{"compound": "Sn3U", "space_group": "Pm-3m, no. 221", "system": "(111) slab, 7.9 Å thick film", "method": "PBEsol", "remark": "not the ground state; doubtful", "net magnetic moment [μB/atom]": 0.23}
{"compound": "InLa3O", "space_group": "R-3m, no. 166", "system": "Ge incorporated on the In sublattice (GeIn), on 1 of 7 sublattice sites", "method": "HSE06", "density of states within about 0.4 eV of the Fermi level [states/eV per atom]": 0.563}
{"compound": "Zr4C2O", "space_group": "C2/m, no. 12", "method": "r2SCAN", "density of states within about 0.2 eV of the Fermi level [states/eV per atom]": 0.339}
{"compound": "Zr2Ni2Li", "space_group": "P4/mbm", "method": "LDA", "density of states within about 0.4 eV of the Fermi level [states/eV per atom]": 0.804}
{"compound": "Au6SrSi", "space_group": "R-3m, no. 166", "system": "(11-20) slab, 10.1 Å thick film", "method": "vdW-DF", "remark": "doubtful: it includes the strain energy of another functional's geometry", "surface energy [J/m2]": 0.80}
{"compound": "ScBaNaSi2O7", "space_group": "P2_1/m, no. 11", "system": "H incorporated on the O sublattice (HO) (site 1 of 5), on 1 of 14 sublattice sites", "method": "SCAN+rVV10", "net spin moment of the cell [μB]": 1, "largest spin moment on one atom [μB]": 0.211}
{"compound": "RbSbS2", "space_group": "P-1, no. 2", "method": "r2SCAN50", "theoretical widest gap near the Fermi level [eV]": 5.000, "theoretical gap between filled and empty levels [eV]": 5.000}
{"compound": "InLa2", "space_group": "Pnma, no. 62", "system": "(001) slab, 19.5 Å thick film", "method": "HSE12", "theoretical band gap [eV]": 0.00}
{"compound": "Ba2Mg6In", "space_group": "C2/m", "system": "Sr substituting for Ba, 1 in 8", "method": "PBEsol", "substitution energy [eV]": 0.03}
{"compound": "Zn8Mg3Ca", "space_group": "Cm, no. 8", "system": "Cd incorporated on the Mg sublattice (CdMg) (next to 3 Ca, 1 Mg and 12 Zn), on 1 of 9 sublattice sites", "method": "r2SCAN", "lattice constant a [Å]": 9.037, "lattice constant b [Å]": 5.218, "lattice constant c [Å]": 9.147, "mean distance from the doped site to its 16 nearest neighbours [Å]": 3.148, "change in volume per atom [%]": 0.087}
{"compound": "AlSiO3", "space_group": "P-31m", "method": "SevenNet-l3i5 (machine-learned potential)", "volume [Å³/atom]": 11.3}
{"compound": "Zr7ScPb8", "space_group": "Cm", "method": "r2SCAN", "formation energy [eV/atom]": -0.23}
{"compound": "Bi2Sb4S3Te6", "space_group": "Cm, no. 8", "system": "ultrathin sheet, 2 monolayers", "method": "PBEsol+D3(BJ)", "ionization energy [eV]": 4.97}
{"compound": "AlCu3Nb2", "space_group": "P6_3/mmc, no. 194", "method": "HSE06", "net magnetic moment [μB/atom]": 0.32}
{"compound": "Bi5SbTe2S7", "space_group": "Cm, no. 8", "method": "LDA", "remark": "doubtful: it includes the strain energy of another functional's geometry", "energy of mixing from Bi5SbTe9 and Bi5SbS9 in the Cm structure [meV/atom]": -10.93}
{"compound": "InB4P5", "space_group": "Imm2, no. 44", "system": "Si incorporated on the In sublattice (SiIn), on 1 of 5 sublattice sites", "method": "r2SCAN", "substitution energy [eV]": -0.31}
{"compound": "Ga2PAs", "space_group": "Pmc21", "system": "neutral As vacancy (site 1 of 2), 32-atom cell, from the pure elements", "method": "N12", "remark": "doubtful: it includes the strain energy of another functional's geometry", "formation energy [eV]": 3.24}
{"compound": "SnTaTiTe6", "space_group": "P1, no. 1", "method": "HSE06", "density of states within about 0.4 eV of the Fermi level [states/eV per atom]": 0.341}
{"compound": "CrLi2O4", "space_group": "R-3, no. 148", "system": "F incorporated on the O sublattice (FO) (site 3 of 4), on 1 of 24 sublattice sites", "method": "HSE06", "lattice constant a [Å]": 13.98, "lattice constant c [Å]": 9.346, "mean distance from the doped site to its nearest neighbour [Å]": 1.829, "change in volume per atom [%]": 0.352}
{"compound": "CaGeO3 wollastonite", "space_group": "P-1", "system": "Fe substituting for Ge (site 3 of 3), 1 in 6", "method": "r2SCAN", "substitution energy [eV]": 2.02}
{"compound": "palmierite-type Nb2Ba3O8", "system": "Hf incorporated on the Ba sublattice (HfBa) (4-fold site), on 1 of 6 sublattice sites", "method": "LDA", "remark": "doubtful: the moment doesn't fit the electron count, so bands are partly filled on this k-mesh", "net spin moment of the cell [μB]": 1.001, "largest spin moment on one atom [μB]": 0.627}
{"compound": "Ag2RaSiSe4", "space_group": "I222, no. 23", "method": "r2SCAN", "mean electron effective mass [m_e]": 0.22}
{"compound": "Sc4ZnC2Bi", "space_group": "P-6m2, no. 187", "system": "Lu incorporated on the Sc sublattice (LuSc) (site 2 of 2), on 1 of 16 sublattice sites", "method": "r2SCAN", "lattice constant a [Å]": 3.392, "lattice constant c [Å]": 14.59, "mean distance from the doped site to its 3 nearest neighbours [Å]": 2.461, "change in volume per atom [%]": 0.547}
{"compound": "GaPd2LaGe", "space_group": "P4/nmm, no. 129", "system": "(100) slab, 4.3 Å thick film", "method": "r2SCAN", "mean distance to the nearest neighbour [Å]": 2.554, "distance between the film's outermost nuclei [Å]": 2.857, "shortest distance between two atoms [Å]": 2.457}